| Formula | Space group | Case | Theory | Surface energy [J/m2] |
|---|---|---|---|---|
| Zr3Rh | I-42m | (112) surface | DFT-r2SCAN | 1.73 |